## Mg2Ge2P3As (Amm2), P1 order with 50% unlike pairs
SOGGA results
remark: doubtful: it includes the strain energy of another functional's geometry
formation energy from the elements: -0.11 eV/atom

## In6N5As (P31m)
vdW-DF-cx results
remark: doubtful: it includes the strain energy of another functional's geometry
formation energy from the elements: -0.12 eV/atom

## Cu5 Pt1 Ti4 (P3m1)
MACE-MPA-0 (machine-learned potential) results
formation energy from the elements: 0.02 eV/atom

## copper cadmium tin selenide (Aem2)
DFT (PBEsol) results
formation energy from the elements: -0.28 eV/atom

## Cu5 Mo1 (Cmmm)
BLYP results
remark: doubtful: it includes the strain energy of another functional's geometry
formation energy from the elements: 0.30 eV/atom

## Ag1 K2 (P6/mmm)
MACE-MPA-0 (machine-learned potential) results
formation energy from the elements: 0.18 eV/atom

## HgSnSTe (I-4m2)
r²SCAN+rVV10 results
formation energy from the elements: -0.22 eV/atom

## C5H3I2N (Fmm2)
r²SCAN+D3(BJ) results
formation energy from the elements: 0.03 eV/atom

## PdSi2 (C2/m)
RPA@r²SCAN results
formation energy from the elements: -0.11 eV/atom

## Cd1 K1 Rb1 Te1 (F-43m)
r2SCAN meta-GGA results
formation energy from the elements: -0.72 eV/atom

## Bi2 Pr1 Zn3 (P-3m1)
DFT (PBEsol) results
formation energy from the elements: -0.19 eV/atom

## MgHgSn2Sb4 (I-4)
r²SCAN+rVV10 results
formation energy from the elements: -0.07 eV/atom

## SrPtSb2O6 (R3)
DFT (PBEsol) results
formation energy from the elements: -1.35 eV/atom

## Ru11 Si5 (Pm-3m)
HSE06 hybrid DFT results
formation energy from the elements: -0.35 eV/atom

## Pd1 Pt3 Sn8 (Pm-3m)
SevenNet-l3i5 (machine-learned potential) results
formation energy from the elements: -0.44 eV/atom

## RuCo2IrRh2Al6 (Pmm2)
r²SCAN+rVV10 results
formation energy from the elements: -0.87 eV/atom